Sr$_2$Pt$_2$SiGe$_5$ in Amm2 by MACE-MPA-0 (machine-learned potential) -> enthalpy of formation -0.6 eV per atom
Pd$_3$Au$_2$AgPb$_2$ in Amm2 by r2SCAN meta-GGA -> enthalpy of formation -0.1 eV per atom
Au$_4$Ag$_2$Sn$_3$ in C2/m by r2SCAN meta-GGA -> enthalpy of formation 0.0 eV per atom
Zn$_2$Ge$_2$PAs$_3$ in Amm2 by HSE06 hybrid DFT (remark: doubtful: it includes the strain energy of another functional's geometry) -> enthalpy of formation -0.2 eV per atom
Nb2Mo2CN2 in Imm2 by r²SCAN+rVV10 (remark: doubtful: it includes the strain energy of another functional's geometry) -> enthalpy of formation -0.6 eV per atom
Co$_7$Ir in P$\bar{6}$m2 by MACE-MPA-0 (machine-learned potential) -> enthalpy of formation 0.0 eV per atom
CaLiP in P63/mmc by HSE06 hybrid DFT (remark: doubtful: it includes the strain energy of another functional's geometry) -> enthalpy of formation -1.1 eV per atom
CoCuAs in F$\bar{4}$3m by optPBE-vdW -> enthalpy of formation 0.1 eV per atom
Ga7N6Sb in R3m by PET-OMat-S (machine-learned potential) -> enthalpy of formation -0.4 eV per atom
Co$_3$Cu$_2$AgIn$_2$ in R3m by DFT (PBEsol) -> enthalpy of formation 0.2 eV per atom
ScTaS$_4$ in P2/m by r²SCAN+D3(BJ) -> enthalpy of formation -1.6 eV per atom
titanium mononitride in P$\bar{6}$m2 by HSE06 hybrid DFT (remark: doubtful: it includes the strain energy of another functional's geometry) -> enthalpy of formation -1.6 eV per atom [measured: TiN (NaCl type, Fm-3m): formation enthalpy = -336 kJ/mol (298 K)]
Ca$_2$LiIn$_3$Al$_4$ in P$\bar{4}$m2 by DFT (PBEsol) -> enthalpy of formation -0.2 eV per atom
YAu$_3$B$_2$ in P6/mmm by HSE06 hybrid DFT -> enthalpy of formation 0.2 eV per atom
ScNbMn4 in P4/mmm by PET-OMat-S (machine-learned potential) -> enthalpy of formation 0.0 eV per atom
Mg3Ga2O6 in R3m by r2SCAN meta-GGA -> enthalpy of formation -2.5 eV per atom